Conduction electrons in InMoO4F (C2/m, no. 12) was studied in r²SCAN+SOC, where its thermopower at 300 K for a doping level of 1e+18 cm⁻³ equals -690 μV K⁻¹, its thermopower at 300 K for a doping level of 1e+19 cm⁻³ equals -492 μV K⁻¹, its thermopower at 300 K for a doping level of 1e+20 cm⁻³ equals -295 μV K⁻¹ and its thermopower at 300 K for a doping level of 1e+21 cm⁻³ equals -111 μV K⁻¹.